r²SCAN, averaged at 300 K run on CaGa2Ge2O8 (P2_1/c, No. 14) finished: ⟨m_h*⟩ = 7.16 m0